Simulation summary

monoclinic CsCrP2Se7 (space group C2), uniaxial strain ∥ [100]: +1%, transverse dimensions constant by PBE0 → largest spin moment on one atom 3.159 μB
hexagonal lanthanum manganese silicide La2MnSi3 (space group P6/mmm) by DFT-PBE → largest spin moment on one atom 2.990 μB
VWO5 (space group Pmn21) by DFT-PBEsol (remark: doubtful) → largest spin moment on one atom 0.476 μB
tetragonal barium strontium ruthenium oxide BaSrRu2O6 (space group P4/mmm) by DFT-PBE (remark: doubtful) → largest spin moment on one atom 1.280 μB